Calculations on AuBa6As2N [#14] with r2SCAN+rVV10 yield an average atomic basin volume of barium from Bader analysis of 32.0 Å3, an average atomic basin volume of gold from Bader analysis of 44.5 Å3, an average atomic basin volume of arsenic from Bader analysis of 46.2 Å3 and an average atomic basin volume of nitrogen from Bader analysis of 20.5 Å3.
Calculations on MoHf2O6 [#2] with r2SCAN+U yield an average atomic basin volume of hafnium from Bader analysis of 9.8 Å3, an average atomic basin volume of molybdenum from Bader analysis of 10.9 Å3 and an average atomic basin volume of oxygen from Bader analysis of 11.7 Å3.
Calculations on Ru5CoHf2B2 [#127] with DFT-r2SCAN yield an average atomic basin volume of hafnium from Bader analysis of 12.0 Å3, an average atomic basin volume of cobalt from Bader analysis of 11.4 Å3, an average atomic basin volume of ruthenium from Bader analysis of 15.9 Å3 and an average atomic basin volume of boron from Bader analysis of 7.6 Å3.
With DFT-r2SCAN, we obtain for TlHgSc2 [#225] an average atomic basin volume of scandium from Bader analysis of 13.0 Å3, an average atomic basin volume of mercury from Bader analysis of 30.7 Å3 and an average atomic basin volume of thallium from Bader analysis of 32.0 Å3.
With r2SCAN+U, we obtain for VSrF5 [#14] an average atomic basin volume of strontium from Bader analysis of 16.4 Å3, an average atomic basin volume of vanadium from Bader analysis of 7.8 Å3 and an average atomic basin volume of fluorine from Bader analysis of 13.9 Å3.
Calculations on AcBaON [#29] with r2SCAN+rVV10 yield an average atomic basin volume of barium from Bader analysis of 28.2 Å3, an average atomic basin volume of actinium from Bader analysis of 27.1 Å3, an average atomic basin volume of oxygen from Bader analysis of 19.2 Å3 and an average atomic basin volume of nitrogen from Bader analysis of 23.1 Å3.
Calculations on V3O8H [#11] with r2SCAN+rVV10 yield an average atomic basin volume of vanadium from Bader analysis of 6.6 Å3, an average atomic basin volume of oxygen from Bader analysis of 13.6 Å3 and an average atomic basin volume of hydrogen from Bader analysis of 2.5 Å3.
With DFT-r2SCAN, we obtain for Sn6Ta6Hf [#191] an average atomic basin volume of hafnium from Bader analysis of 17.8 Å3, an average atomic basin volume of tantalum from Bader analysis of 17.4 Å3 and an average atomic basin volume of tin from Bader analysis of 24.5 Å3.
Calculations on MnSrPF [#129] with DFT-r2SCAN yield an average atomic basin volume of strontium from Bader analysis of 17.3 Å3, an average atomic basin volume of manganese from Bader analysis of 13.0 Å3, an average atomic basin volume of phosphorus from Bader analysis of 28.7 Å3 and an average atomic basin volume of fluorine from Bader analysis of 14.1 Å3.
Calculations on Tl4Y3NpS8 [R-3m] with r2SCAN+rVV10 yield an average atomic basin volume of thallium from Bader analysis of 29.6 Å3, an average atomic basin volume of yttrium from Bader analysis of 14.6 Å3, an average atomic basin volume of neptunium from Bader analysis of 20.7 Å3 and an average atomic basin volume of sulfur from Bader analysis of 29.3 Å3.
With DFT-r2SCAN, we obtain for BiAu5Mg4 [#123] an average atomic basin volume of magnesium from Bader analysis of 5.7 Å3, an average atomic basin volume of gold from Bader analysis of 28.2 Å3 and an average atomic basin volume of bismuth from Bader analysis of 25.1 Å3.
Calculations on Sn2IrY6 [#189] with DFT-r2SCAN yield an average atomic basin volume of yttrium from Bader analysis of 19.3 Å3, an average atomic basin volume of iridium from Bader analysis of 44.0 Å3 and an average atomic basin volume of tin from Bader analysis of 44.6 Å3.
With DFT-r2SCAN, we obtain for Ru2InSn [P4/mmm] an average atomic basin volume of ruthenium from Bader analysis of 17.7 Å3, an average atomic basin volume of indium from Bader analysis of 15.0 Å3 and an average atomic basin volume of tin from Bader analysis of 15.0 Å3.
Calculations on PtNb4Ta4 [#139] with DFT-r2SCAN yield an average atomic basin volume of tantalum from Bader analysis of 17.3 Å3, an average atomic basin volume of niobium from Bader analysis of 16.8 Å3 and an average atomic basin volume of platinum from Bader analysis of 22.2 Å3.
Calculations on LaCmPo6 [#38] with r2SCAN+rVV10 yield an average atomic basin volume of lanthanum from Bader analysis of 23.5 Å3, an average QTAIM atomic volume of Cm of 22.6 Å3 and an average atomic basin volume of polonium from Bader analysis of 38.5 Å3.
Calculations on Au9Hf [#12] with DFT-r2SCAN yield an average atomic basin volume of hafnium from Bader analysis of 12.5 Å3 and an average atomic basin volume of gold from Bader analysis of 18.3 Å3.
Calculations on AlGaZr [#187] with DFT-r2SCAN yield an average atomic basin volume of zirconium from Bader analysis of 16.2 Å3, an average atomic basin volume of gallium from Bader analysis of 25.7 Å3 and an average atomic basin volume of aluminum from Bader analysis of 11.8 Å3.
With DFT-r2SCAN, we obtain for Mo2YSiC [#63] an average atomic basin volume of yttrium from Bader analysis of 14.5 Å3, an average atomic basin volume of molybdenum from Bader analysis of 16.6 Å3, an average atomic basin volume of silicon from Bader analysis of 17.9 Å3 and an average atomic basin volume of carbon from Bader analysis of 14.9 Å3.
With r2SCAN+rVV10, we obtain for C8H6N2S3 [#14] an average atomic basin volume of carbon from Bader analysis of 9.8 Å3, an average atomic basin volume of hydrogen from Bader analysis of 4.7 Å3, an average atomic basin volume of nitrogen from Bader analysis of 15.2 Å3 and an average atomic basin volume of sulfur from Bader analysis of 28.0 Å3.
Calculations on O2FeF6 [#2] with r2SCAN+rVV10 yield an average atomic basin volume of iron from Bader analysis of 5.6 Å3, an average atomic basin volume of oxygen from Bader analysis of 10.2 Å3 and an average atomic basin volume of fluorine from Bader analysis of 13.4 Å3.
Calculations on Mo15V [#65] with DFT-r2SCAN yield an average atomic basin volume of vanadium from Bader analysis of 10.8 Å3 and an average atomic basin volume of molybdenum from Bader analysis of 15.8 Å3.
With DFT-r2SCAN, we obtain for Pd2RhNb [#123] an average atomic basin volume of niobium from Bader analysis of 12.6 Å3, an average atomic basin volume of rhodium from Bader analysis of 16.1 Å3 and an average atomic basin volume of palladium from Bader analysis of 15.6 Å3.
Calculations on ScNa3Sb2Te6 [#12] with r2SCAN+rVV10 yield an average atomic basin volume of sodium from Bader analysis of 10.2 Å3, an average atomic basin volume of scandium from Bader analysis of 12.1 Å3, an average atomic basin volume of antimony from Bader analysis of 24.5 Å3 and an average atomic basin volume of tellurium from Bader analysis of 45.2 Å3.
With DFT-r2SCAN, we obtain for VTi2Se4 [#8] an average atomic basin volume of titanium from Bader analysis of 10.5 Å3, an average atomic basin volume of vanadium from Bader analysis of 11.1 Å3 and an average atomic basin volume of selenium from Bader analysis of 27.1 Å3.